DFT results

## Fe4Al3Ge in Pmmm
r2SCAN results
B0: 133 GPa

## Al2Th2C3 in Pnnm
r2SCAN results
B0: 149 GPa

## Li3ScB2O6 in P2_1/c
r2SCAN results
B0: 99 GPa

## τ-boride Al3Co20B6
r2SCAN results
B0: 219 GPa

## Fe20Nb3B6 in Fm-3m
r2SCAN results
B0: 207 GPa

## AlFeLiH6 in P6_3
r2SCAN results
B0: 49 GPa

## In2Ru2O7 in Fd-3m
r2SCAN results
B0: 211 GPa

## GaNiTa4 in P4/nbm
r2SCAN results
B0: 211 GPa